{"formula": "cubic CdTe", "sg": "Pa-3", "xc": "HSE06+D3", "total magnetic moment per atom [μ_B/atom]": 0.0}